First-principles data

The (11-20) facet of Ga3NPSb (P3m1) (3.7-Å-thick slab) was studied in r2SCAN, where its calculated electronic band gap equals 2.10 eV. Within HSE06, AgHgS (C2/m) is found to have a calculated electronic band gap of 1.92 eV.